Relaxed structures from a DFT study of vanadium (V, which isn't a vacancy) on Mg's site in MgO (Fm-3m)

They can include metastable forms and reference structures, such as a clean host or a free molecule. Learned potentials proposed many of the starting structures, and made any amorphous part.

A periodic cell (Mg79O80V, net moment 3 μB), relaxed in DD-r2SCAN (33.3% exact exchange):
160
Lattice="4.1658 8.3316 -8.3316 8.3316 8.3316 4.1658 8.3316 -8.3316 4.1658" pbc="T T T"
Mg 4.165 6.244 -6.243
O 6.247 6.25 -6.249
Mg 6.253 8.332 -6.243
O 8.334 8.332 -6.245
O 8.327 2.086 -4.166
Mg 10.409 2.088 -4.165
O 2.082 4.166 -4.165
Mg 4.165 4.165 -4.164
O 6.247 4.167 -4.165
Mg 8.329 4.167 -4.166
O 10.411 4.17 -4.165
O 4.165 6.246 -4.162
Mg 6.247 6.249 -4.164
O 8.33 6.249 -4.165
Mg 10.413 6.25 -4.165
O 6.25 8.332 -4.162
Mg 8.332 8.332 -4.164
O 10.414 8.332 -4.165
O 8.33 10.414 -4.165
Mg 10.413 10.414 -4.165
O 10.411 12.494 -4.165
Mg 6.248 0 -2.082
O 8.327 0 -2.08
Mg 10.409 0 -2.078
O 2.081 2.082 -2.081
Mg 4.166 2.083 -2.082
O 6.248 2.083 -2.082
Mg 8.33 2.083 -2.083
O 10.415 2.082 -2.084
Mg 12.497 2.088 -2.078
O 14.578 2.082 -2.084
O 4.165 4.165 -2.082
Mg 6.248 4.166 -2.082
O 8.331 4.165 -2.083
Mg 10.414 4.167 -2.083
O 12.497 4.17 -2.08
Mg 14.579 4.167 -2.082
O 6.248 6.248 -2.082
Mg 8.331 6.248 -2.083
O 10.414 6.249 -2.083
Mg 12.497 6.25 -2.081
O 14.579 6.249 -2.082
Mg 16.661 6.249 -2.082
Mg 6.248 8.332 -2.082
O 8.332 8.332 -2.083
Mg 10.415 8.332 -2.083
O 12.497 8.332 -2.083
Mg 14.579 8.332 -2.084
Mg 8.331 10.416 -2.083
O 10.414 10.414 -2.083
Mg 12.497 10.414 -2.081
O 14.579 10.414 -2.082
Mg 16.661 10.414 -2.082
Mg 10.414 12.496 -2.083
O 12.497 12.494 -2.08
Mg 14.579 12.496 -2.082
O 12.497 0 -2.042
Mg 6.249 -2.084 0.001
O 8.331 -2.083 0
Mg 10.414 -2.083 0.002
V -0.001 0 0
O 2.122 0 0.001
Mg 4.174 0 0.001
O 6.249 0 0.001
Mg 8.33 0 0.001
O 10.411 0 0.004
Mg 12.496 0 0.01
Mg 2.087 2.088 0.001
O 4.169 2.086 0.001
Mg 6.249 2.084 0.001
O 8.331 2.083 0
Mg 10.414 2.083 0.002
O 12.496 2.086 0.004
Mg 14.579 2.083 0.002
Mg 4.167 4.167 0.001
O 6.249 4.167 0.001
Mg 8.331 4.165 -0.001
O 10.414 4.166 0.001
Mg 12.496 4.167 0.002
O 14.579 4.165 0
Mg 16.661 4.165 0
Mg 6.249 6.249 -0.001
O 8.331 6.246 -0.003
Mg 10.414 6.249 -0.001
O 12.497 6.249 0.001
Mg 14.579 6.248 0
O 16.659 6.246 0
Mg 18.741 6.244 0
Mg 8.332 8.332 -0.009
O 10.417 8.332 -0.003
Mg 12.498 8.332 0
O 14.579 8.332 0
Mg 16.653 8.332 0
O 18.705 8.332 0
Mg 10.414 10.414 -0.001
O 12.497 10.414 0.001
Mg 14.579 10.416 0
O 8.331 8.332 2.043
O 4.165 -4.166 2.083
Mg 6.248 -4.165 2.083
O 8.331 -4.162 2.081
Mg 10.414 -4.165 2.084
Mg 4.166 -2.083 2.083
O 6.249 -2.082 2.083
Mg 8.331 -2.082 2.082
O 10.414 -2.082 2.084
Mg 12.497 -2.084 2.084
Mg 6.249 0 2.085
O 8.33 0 2.084
Mg 10.412 0 2.084
O 12.496 0 2.084
Mg 4.166 2.083 2.083
O 6.249 2.083 2.083
Mg 8.331 2.082 2.082
O 10.414 2.083 2.084
Mg 12.497 2.084 2.084
O 14.58 2.083 2.083
O 4.165 4.166 2.083
Mg 6.248 4.165 2.083
O 8.331 4.162 2.081
Mg 10.414 4.165 2.084
O 12.497 4.167 2.084
Mg 14.58 4.166 2.083
O 16.663 4.167 2.083
O 6.249 6.25 2.085
Mg 8.331 6.244 2.079
O 10.413 6.25 2.085
Mg 12.498 6.249 2.084
O 14.58 6.248 2.083
Mg 16.661 6.249 2.083
O 18.747 6.25 2.082
Mg 10.419 8.332 2.079
O 12.5 8.332 2.081
O 8.331 -6.208 4.166
Mg 8.331 -4.156 4.166
O 10.417 -4.162 4.166
O 8.331 -2.081 4.166
Mg 10.415 -2.082 4.166
O 12.498 -2.083 4.167
Mg 8.331 0 4.166
O 10.413 0 4.166
Mg 12.496 0 4.165
O 14.577 0 4.163
O 8.331 2.081 4.166
Mg 10.415 2.082 4.166
O 12.498 2.083 4.167
Mg 14.58 2.083 4.165
O 16.663 2.086 4.163
Mg 8.331 4.156 4.166
O 10.417 4.162 4.166
Mg 12.498 4.165 4.167
O 14.58 4.165 4.166
Mg 16.663 4.167 4.165
O 8.331 6.208 4.166
Mg 10.419 6.244 4.166
O 12.5 6.246 4.167
O 12.493 0 6.246
Mg 14.575 0 6.244
Mg 16.663 2.088 6.244
O 14.581 2.082 6.25

A periodic cell (Mg79O80V, charge +2, net moment 1 μB), relaxed in r2SCAN:
160
Lattice="4.2038 8.4076 -8.4076 8.4076 8.4076 4.2038 8.4076 -8.4076 4.2038" pbc="T T T"
O 8.406 4.204 -6.305
Mg 4.202 6.281 -6.257
O 6.289 6.317 -6.32
Mg 8.415 6.303 -6.301
Mg 6.333 8.408 -6.277
Mg 8.415 10.512 -6.301
V 12.61 0 -4.203
O 12.61 1.907 -4.203
O 8.412 2.088 -4.203
Mg 10.461 2.126 -4.203
Mg 4.202 4.199 -4.196
O 6.3 4.206 -4.206
Mg 8.399 4.208 -4.204
O 10.53 4.186 -4.204
Mg 12.61 4.274 -4.203
O 4.202 6.319 -4.208
Mg 6.309 6.303 -4.196
O 8.405 6.304 -4.209
Mg 10.506 6.315 -4.205
O 12.61 6.315 -4.203
O 6.29 8.408 -4.214
Mg 8.411 8.408 -4.203
O 10.505 8.408 -4.208
Mg 12.61 8.408 -4.203
O 8.405 10.511 -4.209
Mg 10.506 10.501 -4.205
O 12.61 10.501 -4.203
Mg 12.61 12.542 -4.203
O 10.53 12.63 -4.204
O 12.61 14.908 -4.203
O 12.61 0 -2.206
Mg 6.304 0 -2.101
O 8.417 0 -2.115
Mg 10.48 0 -2.072
O 2.085 2.09 -2.086
Mg 4.21 2.105 -2.105
O 6.304 2.101 -2.101
Mg 8.399 2.105 -2.097
O 10.524 2.09 -2.116
Mg 12.61 2.126 -2.053
O 14.697 2.09 -2.116
O 4.199 4.202 -2.097
Mg 6.304 4.204 -2.101
O 8.41 4.202 -2.105
Mg 10.505 4.208 -2.099
O 12.609 4.186 -2.122
Mg 14.714 4.208 -2.098
O 16.814 4.204 -2.101
O 6.304 6.307 -2.101
Mg 8.407 6.303 -2.109
O 10.508 6.303 -2.104
Mg 12.608 6.315 -2.098
O 14.709 6.303 -2.1
Mg 16.805 6.303 -2.105
O 8.404 8.408 -2.111
Mg 10.51 8.408 -2.11
O 12.605 8.408 -2.098
Mg 14.703 8.408 -2.103
O 16.822 8.408 -2.085
Mg 8.407 10.512 -2.109
O 10.508 10.512 -2.104
Mg 12.608 10.501 -2.098
O 14.709 10.512 -2.1
Mg 16.805 10.512 -2.105
Mg 10.505 12.607 -2.1
O 12.609 12.63 -2.122
Mg 14.714 12.607 -2.098
O 10.508 -4.204 0.001
Mg 6.313 -2.104 0.001
O 8.413 -2.103 0
Mg 10.504 -2.105 0.01
O 1.996 0 0.001
Mg 4.253 0 0.001
O 6.315 0 -0.001
Mg 8.406 0 0.006
O 10.524 0 -0.007
Mg 2.148 2.126 0.001
O 4.197 2.088 0.001
Mg 6.313 2.105 0.001
O 8.413 2.103 0
Mg 10.504 2.105 0.01
O 12.61 2.088 -0.004
Mg 14.716 2.105 0.008
Mg 4.21 4.208 0.002
O 6.309 4.206 0.004
Mg 8.407 4.199 -0.006
O 10.508 4.204 0.001
Mg 12.609 4.208 0.008
O 14.708 4.202 -0.003
Mg 16.807 4.199 0
Mg 6.3 6.303 -0.006
O 8.407 6.319 0.006
Mg 10.512 6.303 -0.008
O 12.604 6.304 0.002
Mg 14.704 6.303 0.001
O 16.819 6.319 0
Mg 18.868 6.281 0.001
Mg 8.407 8.408 -0.049
O 10.492 8.408 0.009
Mg 12.61 8.408 -0.004
O 14.702 8.408 0.003
Mg 16.764 8.408 0.001
O 19.021 8.408 0.001
Mg 10.512 10.512 -0.008
O 12.604 10.511 0.002
Mg 14.704 10.512 0.001
Mg 12.61 0 0.051
Mg 6.303 -4.2 2.099
O 8.408 -4.222 2.124
Mg 10.512 -4.2 2.101
O 6.307 -2.104 2.102
Mg 8.408 -2.093 2.1
O 10.509 -2.104 2.106
Mg 12.61 -2.104 2.111
O 4.194 0 2.087
Mg 6.313 0 2.105
O 8.412 0 2.1
Mg 10.506 0 2.112
O 12.613 0 2.113
Mg 14.712 0 2.103
O 6.307 2.104 2.102
Mg 8.408 2.093 2.1
O 10.509 2.104 2.106
Mg 12.61 2.105 2.111
O 14.712 2.101 2.103
Mg 6.303 4.2 2.099
O 8.408 4.222 2.124
Mg 10.512 4.2 2.101
O 12.607 4.206 2.107
Mg 14.712 4.204 2.103
O 16.817 4.206 2.098
O 6.32 6.317 2.118
Mg 8.407 6.281 2.055
O 10.493 6.317 2.118
Mg 12.617 6.303 2.099
O 14.712 6.307 2.103
Mg 16.807 6.303 2.107
O 18.931 6.317 2.088
Mg 10.536 8.408 2.074
O 12.599 8.408 2.117
O 8.406 8.408 2.207
O 10.487 -4.222 4.206
Mg 10.511 -2.093 4.206
O 12.611 -2.103 4.211
O 10.512 0 4.21
Mg 12.606 0 4.205
O 14.726 0 4.216
Mg 10.511 2.093 4.206
O 12.611 2.103 4.211
Mg 14.708 2.105 4.198
O 16.815 2.088 4.21
O 10.487 4.222 4.206
Mg 12.617 4.199 4.206
O 14.716 4.202 4.208
Mg 16.815 4.208 4.198
Mg 10.556 6.281 4.205
O 12.605 6.319 4.205
Mg 14.683 0 6.279
O 14.727 2.09 6.322
Mg 16.814 2.126 6.259

A periodic cell (Mg79O80V, charge +1, net moment 2 μB), relaxed in r2SCAN:
160
Lattice="4.2038 8.4076 -8.4076 8.4076 8.4076 4.2038 8.4076 -8.4076 4.2038" pbc="T T T"
O 8.406 4.204 -6.305
Mg 4.2 6.284 -6.284
O 6.298 6.312 -6.311
Mg 8.41 6.304 -6.303
Mg 6.325 8.41 -6.284
Mg 8.41 10.512 -6.303
V 12.61 0 -4.203
O 8.411 2.095 -4.202
Mg 10.487 2.123 -4.201
Mg 4.202 4.201 -4.2
O 6.303 4.204 -4.204
Mg 8.403 4.207 -4.203
O 10.515 4.199 -4.203
Mg 12.61 4.228 -4.203
O 4.203 6.313 -4.208
Mg 6.306 6.303 -4.2
O 8.405 6.306 -4.206
Mg 10.508 6.309 -4.204
O 12.61 6.308 -4.203
O 6.297 8.408 -4.209
Mg 8.41 8.408 -4.201
O 10.507 8.408 -4.205
Mg 12.61 8.408 -4.203
O 8.405 10.509 -4.206
Mg 10.508 10.506 -4.204
O 12.61 10.508 -4.203
O 10.516 12.617 -4.203
Mg 12.61 12.588 -4.203
O 12.612 14.767 -4.201
O 12.612 -0.002 -2.155
Mg 6.304 0 -2.101
O 8.413 0 -2.109
Mg 10.49 0 -2.082
O 2.095 2.096 -2.094
Mg 4.206 2.104 -2.103
O 6.304 2.101 -2.101
Mg 8.403 2.104 -2.098
O 10.515 2.096 -2.106
Mg 12.61 2.121 -2.082
O 14.705 2.097 -2.108
O 4.201 4.204 -2.1
Mg 6.304 4.204 -2.101
O 8.408 4.204 -2.102
Mg 10.506 4.208 -2.099
O 12.61 4.198 -2.108
Mg 14.714 4.208 -2.099
O 16.814 4.204 -2.101
O 6.304 6.307 -2.101
Mg 8.406 6.305 -2.104
O 10.507 6.306 -2.101
Mg 12.609 6.309 -2.101
O 14.712 6.306 -2.1
Mg 16.81 6.303 -2.103
O 8.405 8.408 -2.104
Mg 10.509 8.408 -2.105
O 12.608 8.408 -2.099
Mg 14.708 8.408 -2.102
O 16.819 8.408 -2.092
Mg 8.406 10.51 -2.104
O 10.507 10.51 -2.101
Mg 12.61 10.506 -2.101
O 14.712 10.51 -2.1
Mg 16.81 10.512 -2.103
Mg 10.506 12.607 -2.1
O 12.61 12.617 -2.108
Mg 14.714 12.608 -2.099
O 10.508 -4.204 0.001
Mg 6.308 -2.103 0.001
O 8.409 -2.101 0
Mg 10.506 -2.104 0.005
O 2.047 -0.002 0.003
Mg 4.225 0 0.001
O 6.308 0 -0.001
Mg 8.405 0 0.004
O 10.518 0 -0.005
Mg 12.61 0 0.024
Mg 2.119 2.121 0.001
O 4.197 2.094 0.001
Mg 6.308 2.103 0.001
O 8.409 2.102 0
Mg 10.507 2.104 0.005
O 12.61 2.094 -0.004
Mg 14.714 2.105 0.004
Mg 4.205 4.207 0.001
O 6.306 4.204 0.002
Mg 8.406 4.201 -0.002
O 10.508 4.204 0.001
Mg 12.61 4.207 0.004
O 14.711 4.204 0
Mg 16.811 4.201 0.001
Mg 6.303 6.303 -0.002
O 8.406 6.313 0.006
Mg 10.51 6.304 -0.003
O 12.607 6.306 0.002
Mg 14.709 6.305 0.001
O 16.819 6.313 0.001
Mg 18.897 6.287 0.001
Mg 8.406 8.408 -0.022
O 10.499 8.408 0.007
Mg 12.611 8.408 -0.002
O 14.708 8.408 0.003
Mg 16.791 8.408 0.001
O 18.97 8.41 -0.001
Mg 10.51 10.511 -0.003
O 12.607 10.509 0.002
Mg 14.709 10.51 0.001
Mg 6.303 -4.2 2.101
O 8.407 -4.209 2.11
Mg 10.511 -4.2 2.102
O 6.305 -2.102 2.102
Mg 8.407 -2.098 2.103
O 10.509 -2.102 2.103
Mg 12.61 -2.103 2.106
O 4.197 0 2.094
Mg 6.308 0 2.104
O 8.409 0 2.101
Mg 10.507 0 2.107
O 12.612 0 2.106
Mg 14.712 0 2.103
O 6.305 2.102 2.102
Mg 8.407 2.098 2.103
O 10.509 2.102 2.103
Mg 12.61 2.103 2.106
O 14.712 2.101 2.103
Mg 6.303 4.2 2.101
O 8.407 4.209 2.11
Mg 10.51 4.2 2.101
O 12.609 4.204 2.104
Mg 14.712 4.204 2.103
O 16.815 4.204 2.102
O 6.311 6.311 2.11
Mg 8.406 6.287 2.084
O 10.501 6.312 2.108
Mg 12.613 6.304 2.1
O 14.712 6.307 2.103
Mg 16.811 6.303 2.105
O 18.922 6.312 2.096
Mg 10.527 8.408 2.084
O 12.603 8.408 2.111
O 8.404 8.41 2.157
O 8.404 -6.359 4.203
O 10.501 -4.209 4.205
Mg 10.509 -2.098 4.205
O 12.611 -2.102 4.208
O 10.51 0 4.207
Mg 12.607 0 4.203
O 14.72 0 4.211
Mg 10.509 2.098 4.205
O 12.611 2.102 4.208
Mg 14.71 2.104 4.202
O 16.814 2.095 4.21
O 10.501 4.209 4.205
Mg 12.613 4.201 4.205
O 14.713 4.204 4.206
Mg 16.814 4.207 4.201
Mg 10.529 6.284 4.203
O 12.605 6.313 4.205
Mg 14.691 -0.002 6.286
O 14.718 2.096 6.313
Mg 16.816 2.123 6.286

A periodic cell (Mg79O80V, net moment 3 μB), relaxed in r2SCAN:
160
Lattice="4.2038 8.4076 -8.4076 8.4076 8.4076 4.2038 8.4076 -8.4076 4.2038" pbc="T T T"
O 8.406 4.204 -6.305
Mg 4.202 6.303 -6.302
O 6.303 6.307 -6.306
Mg 8.407 6.306 -6.305
Mg 6.307 8.408 -6.302
O 8.409 8.408 -6.302
Mg 8.407 10.509 -6.305
V 12.61 0 -4.203
O 8.403 2.104 -4.203
Mg 10.506 2.105 -4.203
O 12.61 2.139 -4.203
Mg 4.202 4.203 -4.202
O 6.304 4.205 -4.203
Mg 8.405 4.205 -4.203
O 10.506 4.207 -4.203
Mg 12.61 4.214 -4.203
O 4.202 6.304 -4.2
Mg 6.304 6.306 -4.202
O 8.405 6.306 -4.203
Mg 10.507 6.307 -4.203
O 12.61 6.308 -4.203
O 6.306 8.408 -4.2
Mg 8.407 8.408 -4.202
O 10.509 8.408 -4.202
Mg 12.61 8.408 -4.203
O 8.405 10.509 -4.203
Mg 10.507 10.509 -4.203
O 12.61 10.508 -4.203
O 10.506 12.608 -4.203
Mg 12.61 12.602 -4.203
O 12.61 14.676 -4.203
Mg 6.304 0 -2.101
O 8.403 0 -2.099
Mg 10.505 0 -2.098
O 12.61 0 -2.064
O 2.099 2.101 -2.099
Mg 4.203 2.102 -2.1
O 6.304 2.102 -2.101
Mg 8.406 2.102 -2.102
O 10.51 2.101 -2.102
Mg 12.61 2.105 -2.098
O 14.711 2.101 -2.102
O 4.202 4.203 -2.1
Mg 6.304 4.204 -2.101
O 8.407 4.203 -2.101
Mg 10.508 4.205 -2.101
O 12.61 4.207 -2.099
Mg 14.712 4.205 -2.101
O 16.814 4.204 -2.101
O 6.304 6.305 -2.101
Mg 8.406 6.305 -2.102
O 10.508 6.306 -2.101
Mg 12.61 6.307 -2.1
O 14.712 6.306 -2.101
Mg 16.813 6.306 -2.101
O 8.407 8.408 -2.102
Mg 10.509 8.408 -2.102
O 12.611 8.408 -2.101
Mg 14.711 8.408 -2.102
Mg 8.406 10.511 -2.102
O 10.508 10.509 -2.101
Mg 12.61 10.509 -2.1
O 14.712 10.509 -2.101
Mg 16.813 10.509 -2.101
Mg 10.508 12.611 -2.101
O 12.61 12.608 -2.099
Mg 14.712 12.611 -2.101
O 10.508 -4.204 0.001
Mg 6.306 -2.103 0.001
O 8.407 -2.102 0
Mg 10.508 -2.102 0.002
O 2.138 0 0.001
Mg 4.212 0 0.001
O 6.306 0 0.002
Mg 8.406 0 0.001
O 10.506 0 0.004
Mg 12.61 0 0.011
Mg 2.103 2.105 0.001
O 4.206 2.104 0.001
Mg 6.305 2.103 0.001
O 8.407 2.102 0
Mg 10.508 2.102 0.002
O 12.61 2.104 0.004
Mg 14.711 2.102 0.002
Mg 4.204 4.205 0.001
O 6.305 4.205 0.001
Mg 8.407 4.203 0
O 10.508 4.204 0.001
Mg 12.61 4.205 0.002
O 14.711 4.203 0.001
Mg 16.813 4.203 0.001
Mg 6.305 6.306 0
O 8.407 6.304 -0.002
Mg 10.508 6.306 0
O 12.61 6.306 0.002
Mg 14.711 6.305 0.001
O 16.811 6.304 0.001
Mg 18.913 6.303 0.001
Mg 8.407 8.408 -0.009
O 10.511 8.408 -0.002
Mg 12.611 8.408 0.001
O 14.711 8.408 0
Mg 16.804 8.408 0.001
O 18.879 8.408 0.001
Mg 10.508 10.509 0
O 12.61 10.509 0.002
Mg 14.711 10.511 0.001
Mg 6.305 -4.203 2.103
O 8.407 -4.201 2.101
Mg 10.508 -4.203 2.103
O 6.305 -2.101 2.103
Mg 8.406 -2.101 2.102
O 10.508 -2.101 2.103
Mg 12.61 -2.103 2.104
Mg 6.305 0 2.104
O 8.406 0 2.103
Mg 10.507 0 2.104
O 12.61 0 2.104
Mg 14.712 0 2.103
O 6.305 2.102 2.103
Mg 8.406 2.101 2.102
O 10.508 2.102 2.103
Mg 12.61 2.103 2.104
O 14.712 2.102 2.103
Mg 6.305 4.203 2.103
O 8.407 4.201 2.101
Mg 10.508 4.203 2.103
O 12.61 4.205 2.104
Mg 14.712 4.204 2.103
O 16.814 4.205 2.102
O 6.306 6.307 2.104
Mg 8.406 6.303 2.1
O 10.507 6.307 2.104
Mg 12.611 6.306 2.104
O 14.712 6.305 2.103
Mg 16.813 6.306 2.102
O 18.917 6.307 2.101
O 8.406 8.408 2.066
Mg 10.511 8.408 2.1
O 12.613 8.408 2.101
O 10.51 -4.201 4.205
Mg 10.509 -2.101 4.205
O 12.611 -2.102 4.205
O 10.508 0 4.204
Mg 12.61 0 4.204
O 14.71 0 4.202
Mg 10.509 2.101 4.205
O 12.611 2.102 4.205
Mg 14.713 2.102 4.204
O 16.814 2.104 4.202
O 10.51 4.201 4.205
Mg 12.611 4.203 4.205
O 14.713 4.203 4.205
Mg 16.814 4.205 4.204
Mg 10.511 6.303 4.205
O 12.613 6.304 4.205
O 12.607 0 6.304
Mg 14.71 0 6.304
O 14.713 2.101 6.308
Mg 16.814 2.105 6.304
